Simulation summary

YTi2Fe9 (R-3m); DFT (r2SCAN); bulk modulus: 141 GPa
Zn3AcN3 (P63/m); DFT (r2SCAN); electrons per atom (filled shells, N 2p): 4.5; band centre from the valence band top (filled shells, N 2p): -2.78 eV
AgBiCuF6 (C2/c); r2SCAN+U; energy above hull: 95 meV/atom; density: 5.97 g/cm³; formation energy with spin-orbit coupling: -1.904 eV/atom
RuMnTi2 (P4/mmm); DFT (r2SCAN); magnetisation: 0.14 T; spin polarisation at Fermi level: -54 %
Cr2TeO6 (P42/mnm); r2SCAN+U; magnetic moment: 0.00 μB per atom
Cu2AgSrF8 (I-4); r2SCAN+U; electrons per atom (filled shells, Ag 4d): 9.3; band centre from the valence band top (filled shells, Ag 4d): -2.01 eV; electrons per atom (filled shells, Cu 3d): 9.1; band centre from the valence band top (filled shells, Cu 3d): -2.87 eV; electrons per atom (filled shells, F 2p): 5.7; band centre from the valence band top (filled shells, F 2p): -2.56 eV
AlLa4Si3 (Pmm2); DFT (r2SCAN); field gradient Vzz (Al): 1.08 ×10²¹ V/m²; field gradient's asymmetry (Al): 0.36; quadrupole coupling size (Al): 3.82 MHz; highest NQR line (Al): 1.12 MHz
MgNiZn4 (Pmma); DFT (r2SCAN); electrons per atom (filled shells, Ni 3d): 9.1; band centre from the Fermi level (filled shells, Ni 3d): -1.80 eV; electrons per atom (filled shells, Zn 3d): 10; band centre from the Fermi level (filled shells, Zn 3d): -7.62 eV
SrTiF6 (R-3); hybrid DFT (HSE06); calculated band gap: 7.24 eV
MoPbNaF6 (P-31c); r2SCAN+U; nearest neighbours (Mo–F): 2.07 Å; nearest neighbours (Na–F): 2.27 Å; nearest neighbours (Pb–F): 2.47 Å
Ga6MnLa (P4/mmm); DFT (r2SCAN); mean Bader charge (La): 1.42 e; mean Bader charge (Mn): 0.19 e; mean Bader charge (Ga): -0.27 e
MgSrSi2O6 (C2/c); DFT (r2SCAN); energy above hull: 114 meV/atom; cohesive energy: 6.05 eV/atom; density: 3.25 g/cm³
In3BaGe (I4mm); DFT (r2SCAN); field gradient Vzz (Ba): 2.22 ×10²¹ V/m²; field gradient's asymmetry (Ba): 0.00; quadrupole coupling size (Ba): 12.7 MHz; highest NQR line (Ba): 6.35 MHz; field gradient Vzz (Ge): -1.69 ×10²¹ V/m²; field gradient's asymmetry (Ge): 0.00
AlCaF5 (Immm); DFT (r2SCAN); formation energy: -4.01 eV per atom
Sr2NpO6H (P1); DFT (r2SCAN); electron density of states mass: 29 m_e; effective density of conduction states at 300 K: 3.9e+21 per cm³; distance to the next conduction band: 0.65 eV; hole mass: 7.0 m_e; hole density of states mass: 12 m_e; effective density of valence states at 300 K: 1.1e+21 per cm³
Zn6PdMg2 (C2/m); DFT (r2SCAN); elastic constant (C46): -2.2 GPa